DFT results

| Crystal | Symmetry | Case | Functional | Result |
|---|---|---|---|---|
| MgIr$_{3}$ | Imm2, #44 | - | GGA-PBEsol | average DOS within approximately ±0.2 eV of the Fermi level 0.469 states/eV per atom; Fermi velocity averaged over the Fermi surface 5.517 10⁵ m/s |
| In$_{2}$GaAs$_{2}$Bi | Cm, #8 | - | rSCAN | average DOS within approximately ±0.2 eV of the Fermi level 0.026 states/eV per atom |
| TiPt$_{2}$In | P4/mmm, #123 | - | HSE | average DOS within approximately ±0.2 eV of the Fermi level 0.549 states/eV per atom; Fermi velocity averaged over the Fermi surface 4.062 10⁵ m/s |
| Ca$_{3}$In$_{2}$Al | Cmmm, #65 | on the lattice of Ca3In2Sn | r²SCAN | average DOS within approximately ±0.2 eV of the Fermi level 0.430 states/eV per atom; direction-averaged Drude plasma frequency 6.061 eV; orientationally averaged ρλ figure of merit 12.92 10⁻¹⁶ Ω m² |